First-principles data

With PET-OMat-S (machine-learned potential), we obtain for Mg$_3$Sc$_3$Pd$_2$Au (P$\bar{6}$2m, hexagonal) a K$_0$ of 78 GPa.

With MS-B86bl, we obtain for an As dopant on a N site in Hf$_3$ZrCN$_3$ (Pm$\bar{3}$m, cubic) (1 out of 12) a density of states within about 0.4 eV of the Fermi energy of 0.286 states/eV per atom.

Calculations on an Y dopant on a Mg site in MgB$_4$ (Pnma, orthorhombic) (1 out of 8) with optB86b-vdW (remark: doubtful: it includes the strain energy of another functional's geometry) yield a substitutional energy of -0.73 eV.

Calculations on Cu$_2$In(001) (Cmcm, orthorhombic) (8.5 Å thick film) with BEEF-vdW yield a density of states within about 0.2 eV of the Fermi energy of 0.403 states/eV per atom.

With r2SCAN+rVV10, we obtain for a Cr dopant on a Mn site in BaMnF$_4$ (Cmc2$_1$, orthorhombic) (1 out of 4) (remark: not the ground state) a total magnetic moment per cell of 19 Bohr magnetons and a maximum site-projected spin moment of 4.399 Bohr magnetons.

Calculations on a neutral Ga vacancy in Mg$_5$In$_2$Ga (C2/m, monoclinic) (32 atoms per supercell) with r2SCAN+SOC yield a density of states within about 0.4 eV of the Fermi energy of 0.372 states/eV per atom.

Calculations on Ba$_3$Ga$_4$Si$_2$(110) (C2/m, monoclinic) (12.1 Å thick film) with r²SCAN yield a vacuum work function of 3.13 eV.

With MN15-L, we obtain for Re substituting for Al in Ta2AlC MAX phase (P63/mmc) (1 in 8) a density of states within about 0.4 eV of the Fermi energy of 0.364 states/eV per atom.

Calculations on RuCo2Ni2Si10 (I4/mmm) with HSE06 yield an elastic constant C$_{33}$ of 256.2 GPa, an elastic constant C$_{44}$ of 94.92 GPa and a Poisson's ratio (Hill) of 0.340.

With GGA-PBEsol, we obtain for a neutral P vacancy (4-fold site) in Ca$_2$ScPt$_7$P$_3$ (I$\bar{4}$m2, tetragonal) (26-atom simulation cell, with respect to the elemental phases) a defect formation energy of 3.27 eV.

Calculations on Rh2Cu2Zn3 (R-3m) with PET-OMat-S (machine-learned potential) yield a K$_0$ of 144 GPa.

With EAM (force field), we obtain for Pd$_2$AuCu$_2$ (C2/m, monoclinic) a lowest optical phonon frequency at Γ (imaginary shown as negative) of 99.69 cm-1.

Calculations on Ru$_8$Si$_9$Ge$_3$ (C2, monoclinic) with PET-MAD-S 1.6 (machine-learned potential) yield an isotropic shear modulus μ (Hill approximation) of 91.77 GPa, a polycrystalline Young's modulus (Hill) of 230.8 GPa, a maximum phonon frequency at Γ (simulation cell) of 466.6 cm-1, a Poisson's ratio (Hill) of 0.258, a longitudinal sound speed in the polycrystalline material of 6.135 km s⁻¹ and a polycrystalline transverse sound velocity of 3.505 km s⁻¹.

Calculations on a Zn dopant on a Ga site in FeNiGa$_2$ (P4/mmm, tetragonal) (1 out of 16) with GGA-PBEsol yield a density of states within about 0.4 eV of the Fermi energy of 0.555 states/eV per atom.

With r²SCAN, we obtain for TaTcIrAl (F-43m) a lattice parameter along the a axis of 6.197 angstrom, a D$_{calc}$ of 13.90 g/cm³, a mean distance to the closest neighbouring atom of 2.683 angstrom and a closest atom–atom distance of 2.683 angstrom.

With r2SCAN+rVV10, we obtain for Bi substituting for Si (site 1 of 3) in Co6HfZr2Si6 (I4/mmm) (16.7% Bi) a density of states within about 0.4 eV of the Fermi energy of 0.588 states/eV per atom.

With r²SCAN, we obtain for SrCaRuCuZn6 (Cm) (remark: doubtful: the cell and its end members may not have kept one structure) an energy of mixing ΔE$_{mix}$ (reference states: Sr$_2$RuCuZn$_6$ and Ca$_2$RuCuZn$_6$, both in space group C2/m) of 1.763 meV per atom.

Calculations on a neutral Hf vacancy (site 1 of 3) in Hf$_5$CrN$_6$ (P2/m, monoclinic) (24 atoms per supercell) with GGA-PBEsol yield an avg. 1NN radial relaxation around the defect (+ outward, − inward) of 0.070 angstrom and a maximum displacement of a host atom from its unrelaxed position of 0.133 angstrom.

With HSE06, we obtain for Li3Tl2Br5 (C2/m) a mean atomic volume of 28.5 Å³ per atom.

Calculations on V substituting for Cr in Ti2CrCN2 (I4mm) (11.1% V) with r²SCAN (remark: not the ground state; doubtful) yield a lattice parameter along the a axis of 3.000 angstrom, a c-axis lattice parameter of 12.64 angstrom, an average distance from the dopant site to its 6 nearest neighbors of 2.133 angstrom and a change in average atomic volume of -0.030 %.

Calculations on S substituting for O (next to 1 Cd and 5 Mg) in Mg3CdO4 (Cmmm) (1 in 16) with HSE06 yield a computed largest E$_g$ near the Fermi energy of 3.678 eV and a computed ε(lowest unoccupied) − ε(highest occupied) of 3.678 eV.

With N12, we obtain for a neutral Ir vacancy in TaIrRh (P6$_3$/mmc, hexagonal) (36 atoms per supercell) a density of states within about 0.4 eV of the Fermi energy of 0.614 states/eV per atom.

Calculations on a Zn dopant on a Pd site (site 1 of 2) in Co$_3$PtPd$_2$ (P3m1, trigonal) (with 25% zinc) with HSE06 (remark: doubtful: the cells may be in different spin or electronic states, so their differences needn't come from the stated change) yield a density of states within about 0.4 eV of the Fermi energy of 0.396 states/eV per atom, a near-E$_F$ spin polarization of -32.95 %, a total magnetic moment per cell of 14.45 Bohr magnetons and a maximum site-projected spin moment of 2.399 Bohr magnetons.

Calculations on NdNiSb$_2$ (P4/nmm, tetragonal) with r²SCAN yield a density of states within about 0.2 eV of the Fermi energy of 1.644 states/eV per atom, a near-E$_F$ spin polarization of 63.83 % and a maximum site-projected spin moment of 3.342 Bohr magnetons.